Computed values

[Ru(C<sub>3</sub>H<sub>4</sub>N<sub>2</sub>)(OH)(H<sub>2</sub>O)<sub>4</sub>]⁺ in aqueous solution, octahedral, singlet, ligand bound by 1 ring N, protonated at ring N; ligand, in any protonation state: pyrazole by B3LYP-D4/C-PCM with no outer waters => bond length from Ru to the ligand's ring N 2.024 Å, bond length from Ru to hydroxide 2.086 Å, shortest bond length from Ru to water 2.147 Å, longest bond length from Ru to water 2.203 Å